{"formula": "pair of bare Cu(111) and, as its reference, amorphous HfO2 with 6.7 OH/nm²", "case": "initial uptake of tetrakis(tert-butoxo)hafnium after the inhibitor 3-hexyne (100 Pa; a layer with a one-molecule gap in each cell wherever it stays), precursor pressure of 10 Pa", "xc": "transition-state theory on rev-vdW-DF2//r2SCAN+rVV10 (no better than guessing on published processes)", "remark": "this method missed its lab check on sticking probabilities; first steps on ideal surfaces, not a film's selectivity; one patch of a glass that a learned potential made; this approach missed its lab check on selectivity; uptake on Cu(111) is rough", "log10 of the uptake rate on Cu(111) over that on HfO2 (150 °C)": -5.1, "log10 of the uptake rate on Cu(111) over that on HfO2 (250 °C)": -18.1}